Simulation summary

hybrid DFT (HSE06) run on monoclinic HfO2, pair made of a missing O atom and a Si-on-Hf substitution, on the O site with 3 Hf neighbours at a mean 2.08 Å, net spin 0 μB at charge +2 and 1 μB at charge +1 (remark: one charge is never the lowest (negative U); the host also self-traps holes; such barriers missed their lab check, and real ones can be far lower) finished: classical barrier to hole trapping by the defect in charge state +1, from configuration-coordinate curves = 1.98 eV, non-radiative hole-capture barrier by Marcus theory, starting from charge state +1 = 1.57 eV
DFT (r2SCAN) run on beta-Si3N4 (space group P6_3/m), pair made of H at an interstitial site and a Mg-on-Si substitution, net spin 1 μB at charge -2 and 0 μB at charge -3 (remark: one charge is never the lowest (negative U); it has rearranged away from the named sites; the pair isn't bound at some charges; one vibration describes it poorly; the carrier changes its orbital on the way; such barriers missed their lab check, and real ones can be far lower) finished: classical e⁻ capture barrier (CCD curve crossing, q_initial = -2) = 0.00 eV, Marcus barrier for electron capture in charge state -2 = 0.00 eV, non-radiative hole-capture barrier by Marcus theory, starting from charge state -3 = 0.19 eV